Simulation summary

Compound	Functional	Open-circuit potential [V]
Hg in a 400 nm thick Ga21In15N36 layer doped to 1 × 10¹⁷ cm⁻³	VASP (PBE+U)	1.50
400 nm thick Ga20In16N36 with a doping level of 1E17/cm³ and containing Li-O centers	drift-diffusion with HSE06 capture coefficients and PBE+U band edges corrected to HSE06	1.25
mercury in a 1000 nm thick film of Ga17In19N36 with a doping level of 1×10^18 cm^-3	drift-diffusion with HSE06 capture coefficients and PBE+U band edges corrected to HSE06	1.18
Cd in 400 nm of Ga20In16N36, doped to 4e17 cm⁻³	VASP (PBE+U)	1.45